DFT results

Formula & Functional & Total energy change from the initial state [eV] \\
\hline
Si: the Si(001) surface with 1 As, 1 P, 1 Si and 2 H added, structure 96e2a7 & PBEsol & -2.99 \\